First-principles data

r²SCAN+rVV10 predicts that the A15 Nb₃Te(110)/cubic TiCoSb(110) interface has a minimum interfacial distance of 2.42 Å and a dipole potential step across the interface of -0.29 eV.
r²SCAN+rVV10 gives the tetragonal Ta₂B(101)/orthorhombic ScAlN₂(100) [wurtzite (11-20)] interface a minimum interfacial distance of 1.96 Å and a dipole potential step across the interface of -0.67 eV.
r²SCAN+rVV10 gives R-3m Sb(0001) on Fm-3m PbSe(111) a minimum interfacial distance of 3.38 Å and a dipole potential step across the interface of 0.39 eV.
r²SCAN+rVV10 gives the cubic YPd₃(100)/monoclinic HfSe₃(001) interface a minimum interfacial distance of 2.58 Å and a dipole potential step across the interface of -1.30 eV.